First-principles data

| Crystal | System | Functional | Remark | Net spin moment (charge state 0) [μB] | Length of the O atom's shortest bond, to Si (charge state 0) [Å] | Intrinsic atomic orbital (IAO) charge of the O atom (charge state 0) [e] |
|---|---|---|---|---|---|---|
| interstitial O near the SiO2 interfaces with the +c and −c polar faces of 4H-SiC (interface model 3) | d = 2.8 Å into a-SiO2, interface 1 (4H-SiC Si face, (0001)), 2Si bonded at charge 0, 2Si bonded at charge -2 | hybrid DFT (HSE06) | one site in one model; the defect moves or rebonds away from this site | 0.00 | 1.617 | -0.91 |